Formula  Symmetry  Case  Theory  Remark  Electron effective mass [m_e]
C₆H₆N₄O₂  No. 2  at 4 GPa  rVV10  -  2.28
CaGaAsO  No. 186  +1.5% shear strain between [0001] and [1-100]  HISS  doubtful  0.27